First-principles data

## Cu12Al13Ge3O31(OH) (Pm)
r2SCAN+U+rVV10 results
density: 5.05 g/cm³
energy above competing phases: 41 meV/atom